formula & symmetry & case & method & distance from the Ta atom to its nearest neighbour, P (charge +2) [Å] & displacement of the Ta atom from the lattice site (charge +2) [Å] & distance from the Ta atom to its nearest neighbour, P (charge +1) [Å] & displacement of the Ta atom from the lattice site (charge +1) [Å] & distance from the Ta atom to its nearest neighbour, P (charge 0) [Å] & displacement of the Ta atom from the lattice site (charge 0) [Å] \\
\hline
ordered In0.5Al0.5P & P-4m2 & Ta-for-In substitution (TaIn) & HSE06 & 2.39 & 0.03 & 2.43 & 0.01 & 2.45 & 0.01 \\